Calculated properties

Formula & Symmetry & Functional & Remark & Formation energy [eV/atom] \\
\hline
Tl4Ga4Se7Te & P3m1 & HSE06+D3(BJ) & doubtful: it includes the strain energy of another functional's geometry & -0.4 \\